DFT results

monoclinic BiAgSrSe3 (space group P21/m); rev-vdW-DF2 (remark: doubtful: it includes the strain energy of another functional's geometry); ΔHf -0.85 eV atom⁻¹
monoclinic CrMn4RbS8 (space group Cm); GGA-PBEsol; magnetization M 0.85 μ_B/atom